| Compound | Space group | System | Method | Remark | Result |
|---|---|---|---|---|---|
| AuCu3-type YIn₃ | - | r2SCAN-relaxed structure | PBEsol + Boltzmann transport with a constant relaxation time | the same calculation in r2SCAN missed its lab check on Hall coefficients for a constant mean free path | normal Hall coefficient at 295 K (low field, negative for n-type conduction) -3.33 ×10⁻¹⁰ m³/C |
| AuTe2Cl | Cmcm | r2SCAN structure, axes a < c < b | r²SCAN + Boltzmann transport with a constant relaxation time | this method missed its lab check on Hall coefficients for a constant mean free path; without dispersion, so weakly bound layers or chains may lie too far apart; its Fermi surface is small, so slight doping could change this greatly; a component's sign depends on the scattering that is assumed; so anisotropic that a polycrystal's value can lie far from the mean; numerically unsure, as it hardly conducts in one direction | ordinary low-field Hall coefficient R_H for B ∥ a at 295 K (negative for electrons) -334 ×10⁻¹⁰ m³/C; ordinary R_H at 295 K (H ∥ b, low-field limit, negative if electron-like) 222 ×10⁻¹⁰ m³/C; ordinary Hall coefficient R_0 in the low-field limit (T = 295 K, H ∥ c, negative for electrons) 40.7 ×10⁻¹⁰ m³/C; direction-averaged initial slope dρ_H/dB of the ordinary Hall resistivity at 295 K (negative if electron-like) -23.7 ×10⁻¹⁰ m³/C |
| barium tantalum selenide (BaTaSe₃) | P6₃/mmc | r2SCAN-relaxed structure | LAK + Boltzmann transport with a constant relaxation time | the same calculation in r2SCAN missed its lab check on Hall coefficients for a constant mean free path; without dispersion, so weakly bound layers or chains may lie too far apart; so anisotropic that a polycrystal's value can lie far from the mean | ordinary low-field Hall coefficient R_H for B ∥ a at 295 K (negative for electrons) -4.29 ×10⁻¹⁰ m³/C; ordinary Hall coefficient R_0 in the low-field limit (T = 295 K, H ∥ c, negative for electrons) -61.6 ×10⁻¹⁰ m³/C; direction-averaged initial slope dρ_H/dB of the ordinary Hall resistivity at 295 K (negative if electron-like) -23.4 ×10⁻¹⁰ m³/C |
| LuTe3 | Cmcm | r2SCAN structure, axes a < c < b | r²SCAN + Boltzmann transport with a constant mean free path | this method missed its lab check; without dispersion, so weakly bound layers or chains may lie too far apart; so anisotropic that a polycrystal's value can lie far from the mean; numerically unsure, as it hardly conducts in one direction | ordinary low-field Hall coefficient R_H for B ∥ a at 295 K (negative for electrons) -0.618 ×10⁻¹⁰ m³/C; ordinary R_H at 295 K (H ∥ b, low-field limit, negative if electron-like) 0.023 ×10⁻¹⁰ m³/C; ordinary Hall coefficient R_0 in the low-field limit (T = 295 K, H ∥ c, negative for electrons) -9.11 ×10⁻¹⁰ m³/C; direction-averaged initial slope dρ_H/dB of the ordinary Hall resistivity at 295 K (negative if electron-like) -3.24 ×10⁻¹⁰ m³/C |
| ThCr2Si2-type BaRh₂As₂ | - | r2SCAN-relaxed structure | r²SCAN + spin-orbit coupling + Boltzmann transport with a constant mean free path | the same calculation in r2SCAN missed its lab check; the mean Hall coefficient's sign depends on the scattering that is assumed | ordinary low-field Hall coefficient R_H for B ∥ a at 295 K (negative for electrons) -0.451 ×10⁻¹⁰ m³/C; ordinary Hall coefficient R_0 in the low-field limit (T = 295 K, H ∥ c, negative for electrons) -0.884 ×10⁻¹⁰ m³/C; direction-averaged initial slope dρ_H/dB of the ordinary Hall resistivity at 295 K (negative if electron-like) -0.596 ×10⁻¹⁰ m³/C |
| Chevrel-type CdMo₆Se₈ | - | r2SCAN-relaxed structure | PBEsol + Boltzmann transport with a constant mean free path | the same calculation in r2SCAN missed its lab check | ordinary low-field Hall coefficient R_H for B ∥ a at 295 K (negative for electrons) 6.44 ×10⁻¹⁰ m³/C; ordinary Hall coefficient R_0 in the low-field limit (T = 295 K, H ∥ c, negative for electrons) 4.90 ×10⁻¹⁰ m³/C; direction-averaged initial slope dρ_H/dB of the ordinary Hall resistivity at 295 K (negative if electron-like) 5.93 ×10⁻¹⁰ m³/C |
| elemental silver (Ag) | - | r2SCAN-relaxed structure | LAK + Boltzmann transport with a constant relaxation time | the same calculation in r2SCAN missed its lab check on Hall coefficients for a constant mean free path | normal Hall coefficient at 295 K (low field, negative for n-type conduction) -0.876 ×10⁻¹⁰ m³/C |
| Co-Ga compound CoGa₃ | P4₂/mnm | r2SCAN-relaxed structure | r²SCAN + spin-orbit coupling + Boltzmann transport with a constant mean free path | the same calculation in r2SCAN missed its lab check; the mean Hall coefficient's sign depends on the scattering that is assumed | ordinary low-field Hall coefficient R_H for B ∥ a at 295 K (negative for electrons) 6.82 ×10⁻¹⁰ m³/C; ordinary Hall coefficient R_0 in the low-field limit (T = 295 K, H ∥ c, negative for electrons) -12.8 ×10⁻¹⁰ m³/C; direction-averaged initial slope dρ_H/dB of the ordinary Hall resistivity at 295 K (negative if electron-like) 0.289 ×10⁻¹⁰ m³/C |
| ThSi2-type barium digermanide | I4₁/amd | r2SCAN-relaxed structure | PBEsol + Boltzmann transport with a constant mean free path | the same calculation in r2SCAN missed its lab check | ordinary low-field Hall coefficient R_H for B ∥ a at 295 K (negative for electrons) -2.18 ×10⁻¹⁰ m³/C; ordinary Hall coefficient R_0 in the low-field limit (T = 295 K, H ∥ c, negative for electrons) 5.29 ×10⁻¹⁰ m³/C; direction-averaged initial slope dρ_H/dB of the ordinary Hall resistivity at 295 K (negative if electron-like) 0.310 ×10⁻¹⁰ m³/C |
| Pd5AlI2 | I4/mmm | r2SCAN structure | PBEsol + Boltzmann transport with a constant relaxation time | the same calculation in r2SCAN missed its lab check on Hall coefficients for a constant mean free path; without dispersion, so weakly bound layers or chains may lie too far apart; so anisotropic that a polycrystal's value can lie far from the mean | ordinary low-field Hall coefficient R_H for B ∥ a at 295 K (negative for electrons) -7.60 ×10⁻¹⁰ m³/C; ordinary Hall coefficient R_0 in the low-field limit (T = 295 K, H ∥ c, negative for electrons) -13.9 ×10⁻¹⁰ m³/C; direction-averaged initial slope dρ_H/dB of the ordinary Hall resistivity at 295 K (negative if electron-like) -9.69 ×10⁻¹⁰ m³/C |
| Zr-Pt-Ga compound ZrPtGa | P6̄2c | r2SCAN-relaxed structure | r²SCAN + spin-orbit coupling + Boltzmann transport with a constant mean free path | the same calculation in r2SCAN missed its lab check; so anisotropic that a polycrystal's value can lie far from the mean | ordinary low-field Hall coefficient R_H for B ∥ a at 295 K (negative for electrons) -4.89 ×10⁻¹⁰ m³/C; ordinary Hall coefficient R_0 in the low-field limit (T = 295 K, H ∥ c, negative for electrons) 11.9 ×10⁻¹⁰ m³/C; direction-averaged initial slope dρ_H/dB of the ordinary Hall resistivity at 295 K (negative if electron-like) 0.692 ×10⁻¹⁰ m³/C |
| sodium tin arsenide (NaSn₂As₂) | R3̄m | r2SCAN-relaxed structure | r²SCAN + Boltzmann transport with a constant mean free path | this method missed its lab check; without dispersion, so weakly bound layers or chains may lie too far apart; the mean Hall coefficient's sign depends on the scattering that is assumed; so anisotropic that a polycrystal's value can lie far from the mean | ordinary low-field Hall coefficient R_H for B ∥ a at 295 K (negative for electrons) 7.57 ×10⁻¹⁰ m³/C; ordinary Hall coefficient R_0 in the low-field limit (T = 295 K, H ∥ c, negative for electrons) 2.11 ×10⁻¹⁰ m³/C; direction-averaged initial slope dρ_H/dB of the ordinary Hall resistivity at 295 K (negative if electron-like) 5.75 ×10⁻¹⁰ m³/C |
| CaAu2Si2 | I4/mmm | r2SCAN structure | LAK + Boltzmann transport with a constant relaxation time | the same calculation in r2SCAN missed its lab check on Hall coefficients for a constant mean free path | ordinary low-field Hall coefficient R_H for B ∥ a at 295 K (negative for electrons) -0.363 ×10⁻¹⁰ m³/C; ordinary Hall coefficient R_0 in the low-field limit (T = 295 K, H ∥ c, negative for electrons) -0.171 ×10⁻¹⁰ m³/C; direction-averaged initial slope dρ_H/dB of the ordinary Hall resistivity at 295 K (negative if electron-like) -0.299 ×10⁻¹⁰ m³/C |
| Au-Hf-Al compound Au₂HfAl | Fm3̄m | r2SCAN-relaxed structure | PBEsol + Boltzmann transport with a constant mean free path | the same calculation in r2SCAN missed its lab check; the lattice has imaginary phonons at 295 K in one or more functionals | normal Hall coefficient at 295 K (low field, negative for n-type conduction) -3.52 ×10⁻¹⁰ m³/C |
| lanthanum niobium nitride (La₃Nb₂N₆) | I4/mmm | r2SCAN-relaxed structure | LAK + Boltzmann transport with a constant relaxation time | the same calculation in r2SCAN missed its lab check on Hall coefficients for a constant mean free path; so anisotropic that a polycrystal's value can lie far from the mean; numerically unsure, as it hardly conducts in one direction | ordinary low-field Hall coefficient R_H for B ∥ a at 295 K (negative for electrons) -5.38 ×10⁻¹⁰ m³/C; ordinary Hall coefficient R_0 in the low-field limit (T = 295 K, H ∥ c, negative for electrons) -12.0 ×10⁻¹⁰ m³/C; direction-averaged initial slope dρ_H/dB of the ordinary Hall resistivity at 295 K (negative if electron-like) -7.57 ×10⁻¹⁰ m³/C |
| lanthanum iridium arsenide (LaIr₂As₂) | P4/nmm | r2SCAN-relaxed structure | r²SCAN + Boltzmann transport with a constant mean free path | this method missed its lab check | ordinary low-field Hall coefficient R_H for B ∥ a at 295 K (negative for electrons) 1.26 ×10⁻¹⁰ m³/C; ordinary Hall coefficient R_0 in the low-field limit (T = 295 K, H ∥ c, negative for electrons) 5.19 ×10⁻¹⁰ m³/C; direction-averaged initial slope dρ_H/dB of the ordinary Hall resistivity at 295 K (negative if electron-like) 2.57 ×10⁻¹⁰ m³/C |
| MoSi2-type Hf₂Cu | I4/mmm | - | r²SCAN + Boltzmann transport with electron-phonon scattering | this method missed its lab check on Hall coefficients for a constant mean free path | ordinary low-field Hall coefficient R_H for B ∥ a at 295 K (negative for electrons) 10.3 ×10⁻¹⁰ m³/C; ordinary Hall coefficient R_0 in the low-field limit (T = 295 K, H ∥ c, negative for electrons) 1.69 ×10⁻¹⁰ m³/C; direction-averaged initial slope dρ_H/dB of the ordinary Hall resistivity at 295 K (negative if electron-like) 7.41 ×10⁻¹⁰ m³/C; phonon-limited μ_H at 295 K (from directional averages) 25 cm²/Vs |
| SrTl | Pm-3m | - | RPBE + Boltzmann transport with electron-phonon scattering | the same calculation in r2SCAN missed its lab check on Hall coefficients for a constant mean free path; may not be converged | normal Hall coefficient at 295 K (low field, negative for n-type conduction) 0.186 ×10⁻¹⁰ m³/C; μ_Hall (T = 295 K, e-ph scattering only) 0.74 cm²/Vs |
| Ba-Tl compound BaTl₂ | P6₃/mmc | r2SCAN-relaxed structure | LAK + Boltzmann transport with a constant relaxation time | the same calculation in r2SCAN missed its lab check on Hall coefficients for a constant mean free path; the mean Hall coefficient's sign depends on the scattering that is assumed | ordinary low-field Hall coefficient R_H for B ∥ a at 295 K (negative for electrons) -6.42 ×10⁻¹⁰ m³/C; ordinary Hall coefficient R_0 in the low-field limit (T = 295 K, H ∥ c, negative for electrons) -60.5 ×10⁻¹⁰ m³/C; direction-averaged initial slope dρ_H/dB of the ordinary Hall resistivity at 295 K (negative if electron-like) -24.5 ×10⁻¹⁰ m³/C |
| Sc-Pd-Zn compound ScPdZn | Cmcm | crystal structure from r2SCAN, cell edges a, c, b in order of increasing length | HSE06 + Boltzmann transport with a constant relaxation time | the same calculation in r2SCAN missed its lab check on Hall coefficients for a constant mean free path; the mean Hall coefficient's sign depends on the scattering that is assumed | ordinary low-field Hall coefficient R_H for B ∥ a at 295 K (negative for electrons) 0.514 ×10⁻¹⁰ m³/C; ordinary R_H at 295 K (H ∥ b, low-field limit, negative if electron-like) -0.427 ×10⁻¹⁰ m³/C; ordinary Hall coefficient R_0 in the low-field limit (T = 295 K, H ∥ c, negative for electrons) -0.565 ×10⁻¹⁰ m³/C; direction-averaged initial slope dρ_H/dB of the ordinary Hall resistivity at 295 K (negative if electron-like) -0.159 ×10⁻¹⁰ m³/C |
| yttrium iridium silicide (YIr₂Si₂) | I4/mmm | r2SCAN-relaxed structure | r²SCAN + Boltzmann transport with a constant mean free path | this method missed its lab check | ordinary low-field Hall coefficient R_H for B ∥ a at 295 K (negative for electrons) 4.10 ×10⁻¹⁰ m³/C; ordinary Hall coefficient R_0 in the low-field limit (T = 295 K, H ∥ c, negative for electrons) 2.79 ×10⁻¹⁰ m³/C; direction-averaged initial slope dρ_H/dB of the ordinary Hall resistivity at 295 K (negative if electron-like) 3.67 ×10⁻¹⁰ m³/C |
| Sr-Au-Sn compound SrAu₂Sn₂ | P4/nmm | r2SCAN-relaxed structure | r²SCAN + spin-orbit coupling + Boltzmann transport with a constant mean free path | the same calculation in r2SCAN missed its lab check | ordinary low-field Hall coefficient R_H for B ∥ a at 295 K (negative for electrons) 4.63 ×10⁻¹⁰ m³/C; ordinary Hall coefficient R_0 in the low-field limit (T = 295 K, H ∥ c, negative for electrons) -1.99 ×10⁻¹⁰ m³/C; direction-averaged initial slope dρ_H/dB of the ordinary Hall resistivity at 295 K (negative if electron-like) 2.42 ×10⁻¹⁰ m³/C |
| IrGa2 | Cmcm | r2SCAN structure, axes a < c < b | r²SCAN + Boltzmann transport with a constant mean free path | this method missed its lab check; the mean Hall coefficient's sign depends on the scattering that is assumed; so anisotropic that a polycrystal's value can lie far from the mean | ordinary low-field Hall coefficient R_H for B ∥ a at 295 K (negative for electrons) -4.60 ×10⁻¹⁰ m³/C; ordinary R_H at 295 K (H ∥ b, low-field limit, negative if electron-like) 2.88 ×10⁻¹⁰ m³/C; ordinary Hall coefficient R_0 in the low-field limit (T = 295 K, H ∥ c, negative for electrons) 2.67 ×10⁻¹⁰ m³/C; direction-averaged initial slope dρ_H/dB of the ordinary Hall resistivity at 295 K (negative if electron-like) 0.319 ×10⁻¹⁰ m³/C |
| La-Al compound La₃Al | Pm3̄m | - | RPBE + Boltzmann transport with electron-phonon scattering | the same calculation in r2SCAN missed its lab check on Hall coefficients for a constant mean free path; the lattice has imaginary phonons at 295 K in one or more functionals; the mean free path is too short for Boltzmann transport to be reliable | normal Hall coefficient at 295 K (low field, negative for n-type conduction) -0.921 ×10⁻¹⁰ m³/C; μ_Hall (T = 295 K, e-ph scattering only) 0.75 cm²/Vs |
| β-TiCu₄ | - | crystal structure from r2SCAN, cell edges b, a, c in order of increasing length | PBEsol + Boltzmann transport with a constant mean free path | the same calculation in r2SCAN missed its lab check; a component's sign depends on the scattering that is assumed | ordinary low-field Hall coefficient R_H for B ∥ a at 295 K (negative for electrons) -1.93 ×10⁻¹⁰ m³/C; ordinary R_H at 295 K (H ∥ b, low-field limit, negative if electron-like) 0.991 ×10⁻¹⁰ m³/C; ordinary Hall coefficient R_0 in the low-field limit (T = 295 K, H ∥ c, negative for electrons) 0.470 ×10⁻¹⁰ m³/C; direction-averaged initial slope dρ_H/dB of the ordinary Hall resistivity at 295 K (negative if electron-like) -0.156 ×10⁻¹⁰ m³/C |
| Lu₅Ge₃C | P6₃/mcm | r2SCAN-relaxed structure | HSE06 + Boltzmann transport with a constant relaxation time | the same calculation in r2SCAN missed its lab check on Hall coefficients for a constant mean free path; so anisotropic that a polycrystal's value can lie far from the mean | ordinary low-field Hall coefficient R_H for B ∥ a at 295 K (negative for electrons) 10.9 ×10⁻¹⁰ m³/C; ordinary Hall coefficient R_0 in the low-field limit (T = 295 K, H ∥ c, negative for electrons) -24.5 ×10⁻¹⁰ m³/C; direction-averaged initial slope dρ_H/dB of the ordinary Hall resistivity at 295 K (negative if electron-like) -0.893 ×10⁻¹⁰ m³/C |
| BaTl4 | C2/m | r2SCAN structure, axes b < c < a | HSE06 + Boltzmann transport with a constant mean free path | the same calculation in r2SCAN missed its lab check | direction-averaged initial slope dρ_H/dB of the ordinary Hall resistivity at 295 K (negative if electron-like) 5.59 ×10⁻¹⁰ m³/C |
| Nb-Rh compound Nb₃Rh | Pm3̄n | r2SCAN-relaxed structure | r²SCAN + Boltzmann transport with a constant mean free path | this method missed its lab check; the bands' parts of the mean Hall coefficient nearly cancel, so unequal scattering could change even its sign | normal Hall coefficient at 295 K (low field, negative for n-type conduction) 0.607 ×10⁻¹⁰ m³/C |
| ScAu2In | Fm-3m | r2SCAN structure | r²SCAN + spin-orbit coupling + Boltzmann transport with a constant mean free path | the same calculation in r2SCAN missed its lab check; the mean Hall coefficient's sign depends on the scattering that is assumed | normal Hall coefficient at 295 K (low field, negative for n-type conduction) -0.299 ×10⁻¹⁰ m³/C |
| Fe2P-type Pt₂Ge | - | r2SCAN-relaxed structure | LAK + Boltzmann transport with a constant mean free path | the same calculation in r2SCAN missed its lab check; the mean Hall coefficient's sign depends on the scattering that is assumed | ordinary low-field Hall coefficient R_H for B ∥ a at 295 K (negative for electrons) 5.97 ×10⁻¹⁰ m³/C; ordinary Hall coefficient R_0 in the low-field limit (T = 295 K, H ∥ c, negative for electrons) -2.78 ×10⁻¹⁰ m³/C; direction-averaged initial slope dρ_H/dB of the ordinary Hall resistivity at 295 K (negative if electron-like) 3.05 ×10⁻¹⁰ m³/C |
| silver bismuth oxide (Ag₂BiO₃) | Pnna | r2SCAN-relaxed structure, a < b < c | r²SCAN + spin-orbit coupling + Boltzmann transport with a constant relaxation time | the same calculation in r2SCAN missed its lab check on Hall coefficients for a constant mean free path; its Fermi surface is small, so slight doping could change this greatly; so anisotropic that a polycrystal's value can lie far from the mean | ordinary low-field Hall coefficient R_H for B ∥ a at 295 K (negative for electrons) -383 ×10⁻¹⁰ m³/C; ordinary R_H at 295 K (H ∥ b, low-field limit, negative if electron-like) -234 ×10⁻¹⁰ m³/C; ordinary Hall coefficient R_0 in the low-field limit (T = 295 K, H ∥ c, negative for electrons) 196 ×10⁻¹⁰ m³/C; direction-averaged initial slope dρ_H/dB of the ordinary Hall resistivity at 295 K (negative if electron-like) -141 ×10⁻¹⁰ m³/C |
| Cu3Au-type TiIr₃ | - | - | r²SCAN + Boltzmann transport with electron-phonon scattering | this method missed its lab check on Hall coefficients for a constant mean free path | normal Hall coefficient at 295 K (low field, negative for n-type conduction) 3.21 ×10⁻¹⁰ m³/C; μ_Hall (T = 295 K, e-ph scattering only) 25 cm²/Vs |